Q: What does r2SCAN give for an In atom (bonded to 5 O; to 6 O without the defect; 3.03 Å from the defect) at an O vacancy holding one H (charge -1; as H on metal; the missing O was bonded to 3 In and 1 Zn; nearest metals Zn at 1.5 Å, Zn at 1.7 Å, Zn at 1.8 Å, Zn at 2.4 Å and Zn at 3.2 Å) in non-crystalline InGaZnO4 (remark: such values missed their lab check, which had only other elements; a learned potential made the glass; metals trap two of the electrons, and in HSE06 such forms are almost never as stable as charge +1; includes a lasting rearrangement of the glass)?
A: The nuclear quadrupole interaction constant C_Q(¹¹⁵In) is -252 MHz and the quadrupolar asymmetry parameter η_Q is 0.82.